Computed values

At the HSE06 ΔSCF on r2SCAN+rVV10 geometries level, a C atom (in C2H5; bonded to 3 H and C; one of 3 alike) of reacted AlEt3 (split into Al (on N) and 3 × C2H5 (on Si)) on bare (0001)-oriented β-Si3N4 surface (coverage 0.67 per nm²) (remark: not checked against measurements; the surface is metastable, as it has a lower form; other products may be lower) shows a C 1s binding energy shift relative to C bonded to 3 H and C in gas-phase AlEt3 of -0.59 eV.

According to ωB97X-D3(BJ), gaseous CrCp(CO)2(NO) (name: dicarbonyl(cyclopentadienyl)(nitrosyl)chromium) has a Hirshfeld atomic charge of Cr of 0.31 e, a Hirshfeld (stockholder) charge of coordinated cyclopentadienyl of -0.01 e, a net charge on each carbonyl ligand from Hirshfeld population analysis of -0.07 e and a Hirshfeld fragment charge, NO of -0.17 e.

At the PBEsol (partly with r2SCAN force constants) + T-matrix and Boltzmann transport level, the Ag_Si defect in 4H-SiC (4H polytype, hexagonal (h) Si site, charge -1, 2 unpaired electrons, no free-carrier scattering, 1e20 defects/cm³, 300 K, relaxation-time approximation) (remark: the same calculation in r2SCAN missed its lab check on dopants that give free carriers; the defect's scattering is probably a little low; leaves out scattering by the defect's spin or reorientation; may not be converged in the phonon mesh; rough, as its electronic state depends on the k-points; the force constants are rough; sensitive to a small gap between the defect's levels) shows a cut-off frequency below which phonon modes account for 50% of the lattice heat conduction of 2.0 THz and a phonon mean free path (MFP) at which cumulative κ reaches 50% of the total of 700 nm.

According to r²SCAN, W replacing Ni at the coincidence-site interface joining the (110) face of NiAl to the (110) face of body-centred cubic Ta (substituting on the most compressed Ni site, one solute atom per 0.70 nm², matched at 2:3 surface cells, rotated by 0°, Ta strained by 0.1% and 0.1%) (remark: not checked against measurements; an idealized interface, with no sites tried inside the Ta) has a segregation energy relative to a substitutional site in bulk NiAl (negative = favorable segregation) of 0.03 eV.